Computed values

Within r²SCAN, Ca4Bi6O13 [Amm2] is found to have an electronic part of the relative permittivity (ε_el) of 4.99, an ionic dielectric constant of 23.8, an index of refraction of 2.23, a refractive index anisotropy (Δn) of 0.211, a reflectance in the transparent region below the gap of 0.146 and an electronic polarizability of 51.1 Å³ per formula unit.
Within HSE06, SrNi₂(PO₄)₂ [P1̄] is found to have an electronic part of the relative permittivity (ε_el) of 3.02, an index of refraction of 1.74, a refractive index anisotropy (Δn) of 0.056, a reflectance in the transparent region below the gap of 0.073 and an electronic polarizability of 14.4 Å³ per formula unit.
BaMo₂(P₂O₇)₂ [C2/c] was studied in HSE06, where its electronic part of the relative permittivity (ε_el) equals 2.96, its index of refraction equals 1.72, its refractive index anisotropy (Δn) equals 0.030, its reflectance in the transparent region below the gap equals 0.070 and its electronic polarizability equals 26.3 Å³ per formula unit.
oxyapatite (Ca₁₀O(PO₄)₆) was studied in r²SCAN (remark: has imaginary modes), where its electronic part of the relative permittivity (ε_el) equals 2.80, its index of refraction equals 1.67, its refractive index anisotropy (Δn) equals 0.004, its reflectance in the transparent region below the gap equals 0.064, its electronic polarizability equals 47.5 Å³ per formula unit and its highest polar LO phonon frequency equals 1127 cm^-1. Experiment gives Ca10O(PO4)6 (voelckerite (apatite group)) a refractive index of 1.633 (at 589 nm).
Within HSE06, Bi₄Ir₂O₁₁ [P1̄] is found to have an electronic part of the relative permittivity (ε_el) of 10.0, an index of refraction of 3.17, a refractive index anisotropy (Δn) of 0.881, a reflectance in the transparent region below the gap of 0.270 and an electronic polarizability of 42.4 Å³ per formula unit.
Cu₂MgSiSe₄ [Pmn2₁] was studied in HSE06, where its electronic part of the relative permittivity (ε_el) equals 6.33, its index of refraction equals 2.52, its refractive index anisotropy (Δn) equals 0.080, its reflectance in the transparent region below the gap equals 0.186 and its electronic polarizability equals 26.8 Å³ per formula unit.
Within HSE06, HfS₂ (hafnium disulfide) [Fd3̄m] is found to have an electronic part of the relative permittivity (ε_el) of 6.69, an index of refraction of 2.59, a refractive index anisotropy (Δn) of 0.000, a reflectance in the transparent region below the gap of 0.196 and an electronic polarizability of 10.9 Å³ per formula unit. Experimentally, HfS2 (CdI2 type, P-3m1) has an electronic permittivity of 6.2 (in the basal plane, 298 K, infrared reflectance). Experimentally, HfS2 (P-3m1) has a refractive index of 2.49.
Within r²SCAN, BiMg₂ScO₆ [R3] is found to have an electronic part of the relative permittivity (ε_el) of 4.37, an ionic dielectric constant of 9.21, an index of refraction of 2.09, a refractive index anisotropy (Δn) of 0.023, a reflectance in the transparent region below the gap of 0.125 and an electronic polarizability of 14.6 Å³ per formula unit.
chalcopyrite CuBS₂ was studied in r²SCAN, where its electronic part of the relative permittivity (ε_el) equals 7.79, its ionic dielectric constant equals 1.28, its index of refraction equals 2.79, its refractive index anisotropy (Δn) equals 0.048, its reflectance in the transparent region below the gap equals 0.223 and its electronic polarizability equals 9.31 Å³ per formula unit.
As₂Se₃ (arsenic triselenide) [P1̄] was studied in r²SCAN and r²SCAN+rVV10, where its electronic part of the relative permittivity (ε_el) equals 7.61, its ionic dielectric constant equals 1.45, its index of refraction equals 2.76, its refractive index anisotropy (Δn) equals 0.360, its reflectance in the transparent region below the gap equals 0.219 and its electronic polarizability equals 22.8 Å³ per formula unit. Measurements on As2Se3 (amorphous) find a refractive index of 2.9 (at 1060 nm, 298 K). Measurements on As2Se3 (phase not stated) find an electronic permittivity of 8.8 (along c, 300 K).
BaNiO2 [Cmcm] was studied in r²SCAN+U, where its electronic part of the relative permittivity (ε_el) equals 4.58, its ionic dielectric constant equals 28.0, its index of refraction equals 2.14, its refractive index anisotropy (Δn) equals 0.329, its reflectance in the transparent region below the gap equals 0.132 and its electronic polarizability equals 8.16 Å³ per formula unit.
Within r²SCAN and PBEsol+U, BaNd₂MnS₅ [I4/mcm] is found to have an electronic part of the relative permittivity (ε_el) of 7.38, an ionic dielectric constant of 14.5, an index of refraction of 2.72, a refractive index anisotropy (Δn) of 0.044, a reflectance in the transparent region below the gap of 0.213 and an electronic polarizability of 35.0 Å³ per formula unit.
Within r²SCAN and r²SCAN+rVV10, K₂SeBr₆ (potassium hexabromoselenate) [P4/mnc] (remark: has imaginary modes) is found to have an electronic part of the relative permittivity (ε_el) of 4.48, an ionic dielectric constant of 5.15, an index of refraction of 2.12, a refractive index anisotropy (Δn) of 0.053, a reflectance in the transparent region below the gap of 0.128 and an electronic polarizability of 35.4 Å³ per formula unit.
BaAg₂SiSeS₃ [P1] was studied in r²SCAN, where its electronic part of the relative permittivity (ε_el) equals 5.81, its ionic dielectric constant equals 6.05, its index of refraction equals 2.41, its refractive index anisotropy (Δn) equals 0.172, its reflectance in the transparent region below the gap equals 0.171 and its electronic polarizability equals 28.3 Å³ per formula unit.
BaSrPdO₃ [C2/m] was studied in r²SCAN, where its electronic part of the relative permittivity (ε_el) equals 5.33, its ionic dielectric constant equals 9.43, its index of refraction equals 2.31, its refractive index anisotropy (Δn) equals 0.360, its reflectance in the transparent region below the gap equals 0.157 and its electronic polarizability equals 13.8 Å³ per formula unit.
Sr₄Sb₆O₁₉ [I23] was studied in HSE06, where its electronic part of the relative permittivity (ε_el) equals 3.29, its index of refraction equals 1.81, its refractive index anisotropy (Δn) equals 0.000, its reflectance in the transparent region below the gap equals 0.084 and its electronic polarizability equals 42.7 Å³ per formula unit.
CdV₂(P₂O₇)₂ [P1̄] was studied in HSE06, where its electronic part of the relative permittivity (ε_el) equals 3.05, its index of refraction equals 1.75, its refractive index anisotropy (Δn) equals 0.090, its reflectance in the transparent region below the gap equals 0.074 and its electronic polarizability equals 24.2 Å³ per formula unit.
SrZrTeO₆ [P312] was studied in r²SCAN, where its electronic part of the relative permittivity (ε_el) equals 3.41, its ionic dielectric constant equals 7.80, its index of refraction equals 1.85, its refractive index anisotropy (Δn) equals 0.233, its reflectance in the transparent region below the gap equals 0.089 and its electronic polarizability equals 14.2 Å³ per formula unit.
Within r²SCAN, BaVN₂ [Cmce] is found to have an electronic part of the relative permittivity (ε_el) of 13.6, an ionic dielectric constant of 10.9, an index of refraction of 3.69, a refractive index anisotropy (Δn) of 1.193, a reflectance in the transparent region below the gap of 0.329 and an electronic polarizability of 12.7 Å³ per formula unit.
Within r²SCAN, Y2NCl3 [Pbcn] is found to have an electronic part of the relative permittivity (ε_el) of 4.00, an ionic dielectric constant of 7.14, an index of refraction of 2.00, a refractive index anisotropy (Δn) of 0.096, a reflectance in the transparent region below the gap of 0.111 and an electronic polarizability of 15.7 Å³ per formula unit.
AgVTeO₆ [P3̄1c] was studied in r²SCAN (remark: has imaginary modes), where its electronic part of the relative permittivity (ε_el) equals 8.12, its index of refraction equals 2.85, its refractive index anisotropy (Δn) equals 0.409, its reflectance in the transparent region below the gap equals 0.231, its electronic polarizability equals 19.0 Å³ per formula unit and its highest polar LO phonon frequency equals 691 cm^-1.
Sr₂SnGeSe₄ [P2/m] was studied in HSE06, where its electronic part of the relative permittivity (ε_el) equals 8.42, its index of refraction equals 2.90, its refractive index anisotropy (Δn) equals 0.301, its reflectance in the transparent region below the gap equals 0.238 and its electronic polarizability equals 37.8 Å³ per formula unit.
Within r²SCAN, hexagonal tungsten trioxide [P6/mmm] (remark: has imaginary modes) is found to have an electronic part of the relative permittivity (ε_el) of 6.72, an index of refraction of 2.59, a refractive index anisotropy (Δn) of 0.136, a reflectance in the transparent region below the gap of 0.197, an electronic polarizability of 9.35 Å³ per formula unit and a highest polar LO phonon frequency of 925 cm^-1. Measurements on WO3 (P21/c) find an electronic permittivity of 5 (300 K), a refractive index of 2.5 (single crystal, 298 K, mean of principal indices, modified Chaulnes method) and a size of the birefringence of 0.42 (single crystal, 298 K, maximum birefringence, modified Chaulnes method).
Ta2O5 [Pmmn] was studied in r²SCAN, where its electronic part of the relative permittivity (ε_el) equals 4.71, its ionic dielectric constant equals 34.4, its index of refraction equals 2.17, its refractive index anisotropy (Δn) equals 0.281, its reflectance in the transparent region below the gap equals 0.136 and its electronic polarizability equals 12.8 Å³ per formula unit. In the lab, Ta2O5 (phase not stated) shows an electronic permittivity of 4.84 (refractive index squared) and a refractive index of 2.28 (at 400 nm).